Calculated properties

[PBE+D3(BJ)] TiS3 [P21/m], sheet, 2 layers: ionization potential = 5.4 eV
[HSE06@PBE] HfSSe [P3m1], sheet, 2 layers: ionization potential = 6.2 eV
[BLYP] geikielite (magnesium titanium trioxide) [R-3], (0001) surface, film thickness 18.5 Å: ionization potential = 5.8 eV
[HSE06@PBE] tetragonal Cd2ZnSe3(100) surface [I-4m2], film thickness 8.5 Å: ionization potential = 6.3 eV